Computed values

amorphous InGaO_x (In/Ga = 1/5), Ga atom (bonded to 4 O and 1 H; to 4 O without the defect; 1.79 Å from the defect) at an O vacancy holding one H (charge -1; as H on metal; the missing O was bonded to 3 Ga; nearest metals Ga at 1.8 Å, Ga at 1.8 Å, Ga at 2.6 Å, Ga at 3.4 Å and Ga at 3.5 Å)
functional: LAK on r²SCAN geometries
remark: such values missed their lab check; a learned potential made the glass; metals trap two of the electrons, and in HSE06 such forms are almost never as stable as charge +1; includes a lasting rearrangement of the glass
quadrupole interaction constant C_Q of the ⁷¹Ga nucleus: 23.1 MHz

reaction Ru(MeCp)2* → Ru(MeCp)* + (MeCp)* on Ru(0001) precovered with 10.1 H per nm², 1.59 nm² cell
functional: harmonic transition-state theory on RPBE//rev-vdW-DF2
remark: the search may have missed a lower arrangement of the layer; DFT didn't follow the whole path; may be too fast, as any rise to the separated fragments isn't counted; the reactant is unbound in this method, so this means little
log10(k$_1$/s⁻¹), forward step, T = 200 °C: -5.5
log10(k$_1$/s⁻¹), forward step, T = 300 °C: -2.3
log10(k$_1$/s⁻¹), forward step, T = 400 °C: -0.1

CuAu-ordered GaAlAs$_2$, Sr$_{Al}$ defect, an ordered alloy, in the growth that favours it most, with chemical potentials relative to the elements of -2.57 eV for Sr and -1.14 eV for Al
functional: r²SCAN with HSE06 band edges
remark: not converged with the cell's size; not checked against measurements
formation energy (charge +1, Fermi level at VBM): 3.14 eV
formation energy (charge 0, Fermi level at VBM): 2.99 eV
formation energy (charge -1, Fermi level at VBM): 3.70 eV
formation energy ΔE$_f$ with the Fermi level at the center of the bandgap: 2.78 eV

c-BN, Fe$_{B}$ defect, charge -1, spin 2, about D2d symmetry, nucleus: N with 4 B at 1.54 to 1.57 Å, 3.99 Å from the atom with the most spin, mean of 8 alike
functional: PBEsol on HSE06 geometries
remark: not a gapped ground state in this method
isotropic ¹⁴N hfcc: 1.29 MHz
dipolar hyperfine coupling T of ¹⁴N (A∥ = A$_{iso}$ + 2T): 0.20 MHz
e²Qq/h (¹⁴N): -0.47 MHz
atomic spin population (Voronoi partitioning): 0.010 electrons

amorphous GaZnO_x (Ga/Zn = 5/1), O atom (bonded to 2 Ga and 1 Zn; 2.31 Å from the defect) at an O vacancy holding two H (charge 0; as two H on metals; the missing O was bonded to 3 Ga; nearest metals Ga at 1.7 Å, Ga at 1.9 Å, Ga at 2.0 Å, Ga at 3.2 Å and Zn at 3.2 Å)
functional: HSE06 on r²SCAN geometries
remark: such values missed their lab check; a learned potential made the glass; includes a lasting rearrangement of the glass
C_Q (e²qQ/h) of ¹⁷O: 6.47 MHz

monoclinic (P21/c) HfO2 with Sr on 3.12% of the cation sites and Mo on 3.12% of the cation sites, stress-free, one quasi-random Hf30SrMoO64 cell
functional: LDA
remark: not checked against measurements
calculated band gap E$_g$ (counting any defect levels): 1.65 eV

hydroxylated α-Al$_2$O$_3$(0001) with 15.3 bridging OH/nm², reaction O-AlMe(OiPr)* + H2O2 → O-Al(OMe)(OiPr)* + H2O (oxidant's insertion; following O-H* + AlMe2(OiPr) → O-AlMe(OiPr)* + CH4; the grafted Al is bonded to one O and one OH of the surface), 1.37 nm² cell
functional: ωB97M-V//r²SCAN+rVV10
remark: not checked against measurements
overall energy barrier including desorption (largest rise from any state to a later one): 1.24 eV

HfO2 (space group Pca21), S on O's site next to a vacancy of O, in the lowest form on its migration path
functional: HSE06
remark: a rival form or path lies close; not checked against measurements
algebraically smallest eigenvalue of P$_{ij}$, the elastic dipole tensor, in the 0 charge state (positive if the crystal expands): -1.6 eV
intermediate eigenvalue of the elastic dipole tensor in charge state 0 (positive for lattice expansion): 9.0 eV
largest eigenvalue of the defect force-dipole tensor at charge 0 (positive when the defect expands the lattice): 21.7 eV

O$_2$ on GaAs(110) with every top Ga capped by one OH and every top As capped by one H, coverage 0.74 per nm², intact
functional: RPBE-D3//r²SCAN+rVV10
remark: not checked against measurements; the surface is metastable, as it has a lower form; a bond of the surface opens
adsorption energy E$_{ads}$ (negative = exothermic): -0.16 eV

3R-MoS$_2$, Pd$_{Mo}$ defect
functional: r²SCAN+rVV10 with HSE06 band edges
remark: less sure for a partly filled d or f shell; a lower state may be missing
(0/1-) defect level above the top of the valence band: 0.65 eV
(0/1-) defect level below the bottom of the conduction band: 0.78 eV

pristine (111) facet of Al, ordered monolayer of the alkyne C8H6 (R-C≡CH → RCC* + ½ H2, R = phenyl), 4.15 molecules per nm², 2 per cell
functional: rev-vdW-DF2
remark: this kind of calculation missed its lab check; such tilts were far too large
average angle between the molecular tails and the surface normal: 29 deg

initially bare amorphous InGaZnO4, then modified (O replaced by 2 F: 0.9 per nm²), recoil ejection of F from the surface, kick along the outward normal to the F atom, which has 1 F-In and 1 F-Ga bonds to the surface and is outermost, 1.16 nm² cell at 0 K, one trajectory after a recoil of 6.613 eV
functional: r²SCAN molecular dynamics
remark: a learned potential made the glass
peak retarding force on the recoiling fluorine atom: 3.08 eV/Å
upward displacement of the F atom at maximum force: 0.80 angstrom
θ$_{exit}$ (from the surface normal, as the F comes clear): 18 deg
E$_∥$ of F as it clears the surface: 0.12 eV
slab kinetic energy as the F atom clears the surface: 0.36 eV
largest substrate-atom displacement u$_{max}$ at the instant the emitted F gets clear: 0.31 angstrom